Calculated properties

1. Hf11Mg4N16 [#139]: r²SCAN, from the optical spectrum intraband plasma frequency 4.71 eV
2. ordered ZnAs0.5P0.5 [#29]: r²SCAN+rVV10 mass per unit volume 5.45 g/cm³, cohesive energy per atom 2.71 eV atom⁻¹
3. Ni2P2Sm(103) surface [#139], spin-restricted: r2SCAN surface energy 1.05 J/m2
4. Ti2Ta2O9 [C2/m], (11-2) surface: r2SCAN surface energy 0.85 J/m2